Computed values

Crystal; Case; Method; Remark; Acid dissociation constant (pKa) at 25 °C
H⁺ dissociation from aqueous [Ru(C10H12N2O8)(H2O)]⁻ to form [Ru(C10H12N2O8)(OH)]²⁻; ligand, in any protonation state: ethylenediaminetetraacetate; PBE0-D3(BJ)/SMD//B3LYP-D4 with no outer waters and a literature proton hydration energy; "the same calculation in ωB97M-V/SMD missed its lab check; the method's mean absolute error on like measurements is 4.1 log units"; 12.6
solution-phase equilibrium [Fe(C2H3O2)(H2O)5]⁺ ⇄ [Fe(C2H3O2)(OH)(H2O)4] + H⁺ (solvent: water); ligand, in any protonation state: acetate; r²SCAN-D4/SMD//B3LYP-D4 with no outer waters and a literature proton hydration energy; "the same calculation in ωB97M-V/SMD missed its lab check; the method's mean absolute error on like measurements is 4.0 log units"; 9.6